DFT results

When lone cesium adatom on suspended monolayer 1H-MoSe<sub>2</sub> with one oxygen dopant replacing an Se atom of the upper face (where it lands from below) is calculated with r²SCAN+rVV10, the Bader charge of Cs is 0.89 e and the shortest Cs-Se distance is 3.49 Å.

When Cs adatom on a free-standing GaS monolayer containing a single top-layer S vacancy (where it lands from below) is calculated with r²SCAN+rVV10, the Bader charge of Cs is 0.90 e, the Hirshfeld moment of Cs is 0.00 μB, the net spin moment is 1 μB and the shortest Cs-S distance is 3.44 Å.